clean TiN(100), reaction Hf(NMe2)4 → C8H23HfN4* + H* (by C-H scission, with the H going to the surface's N; Hf(NMe2)4 = tetrakis(dimethylamido)hafnium), 1.16 nm² cell / r²SCAN+rVV10 (remark: not checked against measurements) / reaction energy from the separated reactants to the adsorbed products: -1.96 eV
splitting of chemisorbed Nb(CH3) into adsorbed Nb(CH2) and a hydrogen adatom on Si-terminated NbSi2(10-12) / RPBE//rev-vdW-DF2 (remark: this method puts whole depositions too far uphill) / reaction energy at infinite separation of the adsorbed species: 0.33 eV
the reaction CH2CHCH* → CHCHCH* + H* on Si-terminated hexagonal MoSi2(10-11) / optB88-vdW//rev-vdW-DF2 (remark: not checked against measurements) / reaction energy at infinite separation of the adsorbed species: -0.50 eV
Co(CH2CHCH2)(CO)2(a) → Co(CO)2(a) + CH2CHCH2(a) on the cobalt (0001) surface / r²SCAN+rVV10//rev-vdW-DF2 (remark: this method puts whole depositions too far uphill; its magnetic state may differ from rev-vdW-DF2's) / reaction energy at infinite separation of the adsorbed species: -0.41 eV
the reaction (EtCp)* → cyclo[C(CH2CH2)CHCHCHCH]* + H* on Ru(10-11) / optB88-vdW//rev-vdW-DF2 (remark: not checked against measurements) / reaction energy at infinite separation of the adsorbed species: -0.23 eV
splitting of chemisorbed AlBr2Cl into adsorbed AlBrCl and a bromine adatom on Al-terminated Al3Ti(110) / RPBE//rev-vdW-DF2 (remark: this method puts whole depositions too far uphill) / reaction energy at infinite separation of the adsorbed species: 0.02 eV
reaction Al(C2H5)(Cp)* → Al(Cp)* + C2H5* on Al/Rh-terminated RhAl(110) / RPBE//rev-vdW-DF2 (remark: this method puts whole depositions too far uphill) / reaction energy at infinite separation of the adsorbed species: -0.26 eV
bare Cu(111) slab, reaction Hf(NO3)4 → HfN4O12* (with its ring open) at a full inhibitor layer of butanethiol (bound by BuSH → C4H9S* + ½ H2; 6.1 per nm²), 1.48 nm² cell / r²SCAN+rVV10 (remark: not checked against measurements; a product has no bond to the surface, and might desorb; a surface atom is drawn up, over an unknown barrier) / reaction energy from the separated reactants to the adsorbed products: 0.49 eV
hydroxylated m-HfO2(-111) with 2.3 terminal and 2.3 bridging OH groups per nm², reaction O-HfCl3* + OH → O-HfCl2(OH)* + Cl (ligand's substitution by a radical; following O-H* + HfCl4 → O-HfCl3* + HCl; the grafted Hf is bonded to two O and one OH of the surface), 1.31 nm² cell / ωB97M-V//r²SCAN+rVV10 (remark: not checked against measurements) / reaction energy after desorption of the gaseous product, relative to the separated reactants: -0.89 eV
splitting of chemisorbed AlH2(CH3) into adsorbed AlH(CH3) and a hydrogen adatom on Al-terminated RuAl(100) / rev-vdW-DF2 (remark: this method puts whole depositions too far uphill) / reaction energy at infinite separation of the adsorbed species: 0.83 eV
I loss from Ta(NH3)I3* to give Ta(NH3)I2* and I* on the N-terminated (10-11) facet of epsilon-TaN / rev-vdW-DF2 (remark: this method puts whole depositions too far uphill) / reaction energy at infinite separation of the adsorbed species: -0.68 eV
splitting of chemisorbed SiFI2 into adsorbed SiI2 and a fluorine adatom on Si-terminated TaSi2(10-12) / rev-vdW-DF2 (remark: not checked against measurements) / reaction energy at infinite separation of the adsorbed species: 0.27 eV
dissociation of adsorbed CHCHCHCO into adsorbed CCHCHCO and H on Rh(111) / rev-vdW-DF2 (remark: not checked against measurements) / reaction energy at infinite separation of the adsorbed species: -0.30 eV
amorphous SiO2 surface bearing 4.1 OH groups per nm², reaction O-H* + AlMe2(OiPr) → O-AlMe(OiPr)* + CH4 (AlMe2(OiPr) = isopropoxodimethylaluminium), 1.45 nm² cell / ωB97M-V//r²SCAN+rVV10 (remark: not checked against measurements; one patch of a glass that a learned potential made; the slab has a lower form) / overall energy change of reaction from isolated reactants to isolated products: -3.11 eV
reaction AlH2(N(CH3)2)* → AlH(N(CH3)2)* + H* on Al-terminated γ-TiAl(110) / RPBE//rev-vdW-DF2 (remark: this method puts whole depositions too far uphill) / reaction energy at infinite separation of the adsorbed species: -0.36 eV
the reaction AlH3* → AlH2* + H* on Mo(110) / r²SCAN+rVV10//rev-vdW-DF2 (remark: this method puts whole depositions too far uphill) / reaction energy at infinite separation of the adsorbed species: -0.28 eV
dissociation of adsorbed HfNCl into adsorbed HfN and Cl on Hf/N-terminated HfN(100) / optB88-vdW//rev-vdW-DF2 (remark: this method puts whole depositions too far uphill; the program warned about an electronic state) / reaction energy at infinite separation of the adsorbed species: 0.36 eV
bare W(110) slab, reaction [C5H4N]* + HfCp2Me2 → Me* + [C5H4N]Hf(C5H5)2Me* (HfCp2Me2 = bis(cyclopentadienyl)dimethylhafnium) at a full inhibitor layer of pyridine (bound by pyridine → C5H4N* + ½ H2; 4.7 per nm²), 1.48 nm² cell / optB88-vdW//r²SCAN+rVV10 (remark: not checked against measurements) / reaction energy from the separated reactants to the adsorbed products: 1.71 eV
splitting of chemisorbed SiI2OH into adsorbed SiIOH and an iodine adatom on Si-terminated Mo3Si(110) / RPBE//rev-vdW-DF2 (remark: not checked against measurements) / reaction energy at infinite separation of the adsorbed species: 0.05 eV
glassy Sc2O3, reaction Sc-O + H2O → Sc-OH + H-O of one molecule with one Sc-O bond, at one 2.02 Å bond picked for a low transition state, with the attacked Sc bonded to 6 O, and the leaving O to 3 Sc at angles of 98° and 123° to the bond / r²SCAN+rVV10 (remark: this method missed its lab check on reaction energies; a learned potential made the glass; other bonds change too; the search is unsure in glasses with a metal; the attacked bond doesn't fully break) / reaction energy ΔE referenced to the isolated molecule and the bare glass, negative if favorable: -0.77 eV
the reaction CH3CHCH* → CH3CCH* + H* on Ni/Si-terminated NiSi(111) / optB88-vdW//rev-vdW-DF2 (remark: not checked against measurements) / reaction energy at infinite separation of the adsorbed species: 0.11 eV
glassy Al2O3, reaction Al-O + H2O → Al-OH + H-O of one molecule with one Al-O bond, at one 1.79 Å bond picked as typical, with the attacked Al bonded to 4 O, and the leaving O to 3 Al at angles of 125° and 134° to the bond / r²SCAN on r²SCAN+rVV10 geometries (remark: the same calculation in r2SCAN+rVV10 missed its lab check on reaction energies; a learned potential made the glass; other bonds change too; the search is unsure in glasses with a metal; the attacked bond doesn't fully break) / reaction energy ΔE referenced to the isolated molecule and the bare glass, negative if favorable: 0.68 eV
amorphous SiBCN (hydrogen content 8 at.%, cell composition Si28B24N54C8H10), reaction Si-C + H2 → Si-H + H-C of one molecule with one Si-C bond, lowest found in a search over such bonds / rev-vdW-DF2 on r²SCAN+rVV10 geometries (remark: the same calculation in r2SCAN+rVV10 missed its lab check on reaction energies; the glass is a bond-switching model; this glass's gap and easiest reactions may be those of defects; the attacked bond doesn't fully break) / reaction energy ΔE referenced to the isolated molecule and the bare glass, negative if favorable: -1.98 eV
conversion of adsorbed CH3 and adsorbed oxygen into adsorbed CH2 and adsorbed OH on Ni(111) / optB88-vdW//rev-vdW-DF2 (remark: not checked against measurements) / reaction energy at infinite separation of the adsorbed species: 0.25 eV
dissociation of adsorbed CCHOH into adsorbed CCHO and H on Ir(111) / rev-vdW-DF2 (remark: not checked against measurements) / reaction energy at infinite separation of the adsorbed species: 0.27 eV
elementary step CCCC* → 2C2* on NiAl(110) (Al/Ni-terminated) / optB88-vdW//rev-vdW-DF2 (remark: not checked against measurements) / reaction energy at infinite separation of the adsorbed species: -0.71 eV
otherwise bare Si(001)-(2×1), reaction Al(CH3)2* → AlCH3* + CH3* (decomposition of an adsorbed fragment; the group's CH3 moves to a surface Si atom that is three or more bonds from its site, and its Al atom bonds to a surface Si atom that is two bonds from its site) at the two atoms of one dimer (Si-Al(CH3)2 and Si-CH3), 2.36 nm² cell / rev-vdW-DF2//r²SCAN+rVV10 (remark: not checked against measurements; a state with two lone dangling bonds may have a lower, spin-polarized form; the surface rearranged as it relaxed) / energy of reaction: -0.74 eV
otherwise clean Si(001)-(2×1) with a Ge top layer, reaction C2H5* → H* + C2H4(g) (β-hydride elimination; the group's β H atom goes to a surface Ge atom that is two bonds from its site) at the two atoms of one dimer (Ge-C2H5 and Ge-H), 2.36 nm² cell / rev-vdW-DF2//r²SCAN+rVV10 (remark: not checked against measurements; a state with two lone dangling bonds may have a lower, spin-polarized form; its electronic state is in doubt) / reaction energy with products at infinite separation: 2.00 eV / ΔE_des of the gaseous product: 0.73 eV
the reaction CH2OH* → CH2* + OH* on Mo/N-terminated β-Mo2N(001) / optB88-vdW//rev-vdW-DF2 (remark: not checked against measurements; the program warned about an electronic state) / reaction energy at infinite separation of the adsorbed species: -0.98 eV
native copper oxide modeled as Cu2O(100) with 5.6 bridging OH nm⁻², reaction HfCp(NMe2)3 → Hf(C5H5)(NMe2)2* + NMe2* (with further changes of bonds; HfCp(NMe2)3 = (cyclopentadienyl)tris(dimethylamido)hafnium), 1.43 nm² cell / optB88-vdW//r²SCAN+rVV10 (remark: not checked against measurements; other bonds change too) / reaction energy from the separated reactants to the adsorbed products: -2.04 eV
the reaction Pt(CH3)(Cp)* → Pt(CH3)* + (Cp)* on Si-terminated PtSi(011) (axes b < a < c) / RPBE//rev-vdW-DF2 (remark: this method puts whole depositions too far uphill; the surface itself rearranges) / reaction energy at infinite separation of the adsorbed species: -0.79 eV
the reaction C2H6* → 2 CH3* on Si-terminated tetragonal WSi2(112) / RPBE//rev-vdW-DF2 (remark: not checked against measurements) / reaction energy at infinite separation of the adsorbed species: -1.28 eV